tetragonal Ti2Ce2O5S2 (space group I4/mmm) by PBEsol+U (remark: has imaginary modes; without LO-TO splitting) => highest zone-center phonon frequency 859 cm-1
monoclinic SnHfCa2N4 (space group P2/m) by DFT-r2SCAN (remark: without LO-TO splitting) => highest zone-center phonon frequency 632 cm-1
monoclinic SbNS (space group P21/c) by r2SCAN+rVV10 (remark: has imaginary modes; without LO-TO splitting) => highest zone-center phonon frequency 2396 cm-1
cubic NbTmBa2O6 (space group Fm-3m) by DFT-r2SCAN (remark: has imaginary modes; without LO-TO splitting) => highest zone-center phonon frequency 811 cm-1
MgCdZn2O4 (space group I-42m) by DFT-r2SCAN (remark: without LO-TO splitting) => highest zone-center phonon frequency 553 cm-1
orthorhombic BiBa4SbO8 (space group Cmmm) by DFT-r2SCAN (remark: has imaginary modes; without LO-TO splitting) => highest zone-center phonon frequency 694 cm-1
orthorhombic Ga2CoGd (space group Cmmm) by DFT-r2SCAN (remark: without LO-TO splitting) => highest zone-center phonon frequency 278 cm-1
CaMgSnF6 (space group P312) by DFT-r2SCAN (remark: has imaginary modes; without LO-TO splitting) => highest zone-center phonon frequency 414 cm-1